Formula & Space group & System & Functional & Remark & Result \\
\hline
GeHfO3 & Pm-3m & at 6 GPa & MS-PBEl & doubtful & hole effective mass (harmonic mean over directions) 1.568 mₑ \\
C20H8S2 & P2_1/c & - & AK13 & doubtful & hole effective mass (harmonic mean over directions) 5.212 mₑ \\
TaWNi12Ga2 & I4/mmm & - & r²SCAN & - & E_f -0.26 eV atom⁻¹ \\
Sr2Ca2Bi2Se & I4/mmm & at 4 GPa & HSE & - & computed minimum vertical band gap 1.199 eV; median optical transition energy E_med 3.312 eV \\
Ag2AuSb4 & C2/m & +1% biaxial strain in the (001) plane & HSE & - & density of states within about 0.2 eV of the Fermi energy 0.414 states/eV per atom \\
FeZnZr2O6 & R3 & - & PET-OMat-S (machine-learned potential) & - & single-crystal elastic constant C44 17.52 GPa; ν (Hill average) 0.422; aggregate compressional wave velocity VP 5.742 km/s; polycrystalline transverse sound velocity 2.106 km/s; elastic-constant Debye temperature TD 309.6 K \\
Mn4BC & P4/mbm & - & GGA-PBEsol & - & cell volume per atom 8.4 Å^3/atom \\
ordered Mg1.5Hg0.5Ag & P4/mmm & - & GGA-PBEsol & doubtful & 589 nm extinction coefficient 5.047 \\